First-principles data

cubic HgCs$_2$F$_6$ in No. 225
functional: SevenNet-0 (machine-learned potential)
Voigt–Reuss–Hill shear modulus: 5.55 GPa
Hill Young's modulus E$_H$: 14.31 GPa
single-crystal elastic constant C11: 18.40 GPa
single-crystal elastic constant C12: 7.75 GPa
single-crystal elastic constant C44: 5.71 GPa
ν$_{VRH}$: 0.289

cubic Na$_6$TeSeH$_2$ in No. 225
functional: rVV10
Voigt–Reuss–Hill shear modulus: 19.73 GPa
Hill Young's modulus E$_H$: 47.55 GPa
energy relative to the composition-weighted average of Na$_3$TeH and Na$_3$SeH in their Pm-3m forms: 7.251 meV per atom
ν$_{VRH}$: 0.205
speed of sound (longitudinal, polycrystalline): 4.297 km/s
v$_t$ (polycrystal): 2.618 km/s

tetragonal AlSc$_4$Mg$_3$ in No. 123
functional: PET-MAD-S 1.6 (machine-learned potential)
Voigt–Reuss–Hill shear modulus: 37.23 GPa
Hill Young's modulus E$_H$: 91.26 GPa
single-crystal elastic constant C11: 78.91 GPa
single-crystal elastic constant C12: 44.37 GPa
single-crystal elastic constant C13: 44.24 GPa
single-crystal elastic constant C33: 75.82 GPa

rhombohedral Nb$_2$LiKO$_6$ in No. 146
functional: optB88-vdW
Voigt–Reuss–Hill shear modulus: 26.69 GPa
Hill Young's modulus E$_H$: 67.53 GPa
maximum phonon frequency at Γ (simulation cell): 767.7 1/cm
ν$_{VRH}$: 0.265
speed of sound (longitudinal, polycrystalline): 4.771 km/s
v$_t$ (polycrystal): 2.698 km/s

V2Ni3PtSi6 in Fmm2
functional: PET-OMat-S (machine-learned potential)
Voigt–Reuss–Hill shear modulus: 57.53 GPa
Hill Young's modulus E$_H$: 154.2 GPa
maximum phonon frequency at Γ (simulation cell): 393.5 1/cm
energy relative to the composition-weighted average of VNi$_2$Si$_3$ and VPt$_2$Si$_3$ in their P-4m2 forms: 7.430 meV per atom
ν$_{VRH}$: 0.340
speed of sound (longitudinal, polycrystalline): 6.159 km/s

Co4PdPt4Ni4 in I4/m
functional: PET-OMat-S (machine-learned potential)
Voigt–Reuss–Hill shear modulus: 82.31 GPa
Hill Young's modulus E$_H$: 215.1 GPa
single-crystal elastic constant C11: 266.2 GPa
single-crystal elastic constant C12: 139.0 GPa
single-crystal elastic constant C13: 151.6 GPa
single-crystal elastic constant C33: 250.7 GPa

BaEu3H4Cl4 in I4mm
functional: r²SCAN
Voigt–Reuss–Hill shear modulus: 24.62 GPa
Hill Young's modulus E$_H$: 61.72 GPa
maximum phonon frequency at Γ (simulation cell): 976.9 1/cm
highest spin magnetic moment among all atomic sites: 6.827 μ_B
energy relative to the composition-weighted average of EuHCl and BaHCl in their P4/nmm forms: 19.17 meV per atom
ν$_{VRH}$: 0.254

tetragonal Pt$_2$Ti$_2$Mg in No. 127
functional: MACE-MPA-0 (machine-learned potential)
Voigt–Reuss–Hill shear modulus: 38.41 GPa
Hill Young's modulus E$_H$: 105.6 GPa
single-crystal elastic constant C11: 182.0 GPa
single-crystal elastic constant C12: 128.8 GPa
single-crystal elastic constant C13: 125.5 GPa
single-crystal elastic constant C33: 152.3 GPa

monoclinic HfIn$_2$Se$_3$ in No. 11
functional: rVV10
Voigt–Reuss–Hill shear modulus: 14.33 GPa
Hill Young's modulus E$_H$: 37.06 GPa
ν$_{VRH}$: 0.293

tetragonal BiCu$_2$Sc$_2$ in No. 127
functional: MACE-MPA-0 (machine-learned potential)
Voigt–Reuss–Hill shear modulus: 31.35 GPa
Hill Young's modulus E$_H$: 82.60 GPa
single-crystal elastic constant C11: 122.0 GPa
single-crystal elastic constant C12: 46.60 GPa
single-crystal elastic constant C13: 61.50 GPa
single-crystal elastic constant C33: 96.07 GPa

hexagonal Ni$_2$BaGe in No. 194
functional: PET-OMat-S (machine-learned potential)
Voigt–Reuss–Hill shear modulus: 27.09 GPa
Hill Young's modulus E$_H$: 71.22 GPa
single-crystal elastic constant C11: 148.0 GPa
single-crystal elastic constant C12: 69.66 GPa
single-crystal elastic constant C13: 22.68 GPa
single-crystal elastic constant C33: 87.80 GPa

tetragonal SnAl$_2$MgAs$_4$ in No. 121
functional: HSE
Voigt–Reuss–Hill shear modulus: 33.59 GPa
Hill Young's modulus E$_H$: 85.95 GPa
single-crystal elastic constant C11: 94.16 GPa
single-crystal elastic constant C12: 50.22 GPa
single-crystal elastic constant C13: 49.79 GPa
single-crystal elastic constant C33: 96.03 GPa